DFT results

hydroxylated (0001) slab of wurtzite ZnO (bridging OH: 5.6 nm⁻²), surface Zn atom (bonded to 4 O; 1.3 Å below the adsorbate-free surface's top heavy atom) beside intact adsorbed H2S, surface coverage 0.92 nm⁻²; HSE06 ΔSCF on r2SCAN+rVV10 geometries (remark: its lab check passed, but had no case like this; the slab has an unscreened polarization field; the slab's own field lowers the top's lines by roughly 0.2 eV against the substrate's; its calibration, in a metal, may not carry over; at best metastable, as a reacted form is lower; a bond of the surface opens); E$_{B}$(Zn 2p3/2) (adsorbate-free surface E$_{vac}$ = 0, calibrated to one experimental line) 1024.80 eV
hydroxyl-terminated hexagonal La$_{2}$O$_{3}$(0001) with a surface OH density of 10.0 nm⁻², Zn atom (in C2H5Zn; bonded to C, and to 3 O of the surface) of the adsorbed product of the step O-H* + ZnEt2 → O-ZnEt* + C2H6, surface coverage 0.83 nm⁻²; HSE06 ΔSCF on r2SCAN+rVV10 geometries (remark: its lab check passed, but had no case like this; one of several forms of this termination; the surface is metastable, as it has a lower form; its calibration, in a metal, may not carry over; the product may have lower forms; a little less sure, as it converged slowly); E$_{B}$(Zn 2p3/2) (adsorbate-free surface E$_{vac}$ = 0, calibrated to one experimental line) 1024.98 eV